* indium gallium zinc oxide, oxygen recoil atom, layered, Ga/Zn-ordered structure, axes b < a < c, bonded to 2 Ga and 2 Zn, 182-atom cell at 0 K, kicked about 3° off [010], 33° from pointing at a bonded neighbour, on a line that passes 0.2 Å from the O atom 3.3 Å ahead, one trajectory after a recoil of 17.2 eV: PBEsol on r²SCAN geometries (remark: not checked against measurements; may be off, as a trajectory didn't conserve energy well; may depend on the k-points and the cell's size) maximum potential energy along the trajectory relative to the perfect crystal 11.62 eV
* disilicon dinitride oxide, nitrogen recoil atom, sinoite phase, lattice parameters c < b < a, knock-on atom bound to 3 Si, supercell of 200 atoms at 0 K, launched with 15.7 eV roughly 3° off the stretching direction of one of its bonds, 60° from head-on toward a bonded neighbour, 14° from the c axis, N atom 2.5 Å ahead and 1.1 Å off the launch line, single run: HSE06 on r²SCAN geometries (remark: not checked against measurements) maximum potential energy along the trajectory relative to the perfect crystal 12.78 eV
* WS2, recoiling W atom, 2H polytype, bonded to 6 S, 150-atom cell at 0 K, at r2SCAN+rVV10's lattice, kicked along [0.69 0.31 -1 -0.51], 31° from pointing at a bonded neighbour, on a line that passes 1.2 Å from the S atom 2.1 Å ahead, one trajectory after a recoil of 17.2 eV: r²SCAN molecular dynamics potential energy increase ΔU with respect to the ideal lattice after 1057.87 fs 11.26 eV
* tungsten(IV) selenide, selenium recoil atom, 2H phase, CN = 3 (W), 150-atom supercell, T = 0 K, r2SCAN+rVV10 lattice parameters, v₀ ∥ [-0.11 -0.89 1 -0.55], 104° from a bond axis, miss distance 1.2 Å to the Se atom 4.9 Å ahead, single MD trajectory, 11.9 eV PKA: r²SCAN molecular dynamics (remark: may be off, as a trajectory didn't conserve energy well) potential energy increase ΔU with respect to the ideal lattice after 694.47 fs 8.69 eV, potential energy increase ΔU with respect to the ideal lattice after 1039.47 fs 7.90 eV